r²SCAN+rVV10 predicts that the reaction W-O + H2O → W-OH + H-O of one molecule with one W-O bond in glassy WO3 (at one 1.69 Å bond picked as typical, with the attacked W bonded to 5 O, and the leaving O to 1 W, with the molecule beside it, before it reacts) (remark: a learned potential made the glass; its cells are open ones, with large voids) has a W···O separation of the attacked centre and the leaving atom of 1.71 Å, a d(W–O) between the attacked atom and the O from the molecule of 2.25 Å, a distance between the attacking molecule's oxygen and the transferring hydrogen of 0.97 Å and an O···H distance (leaving atom to transferred atom) of 2.41 Å.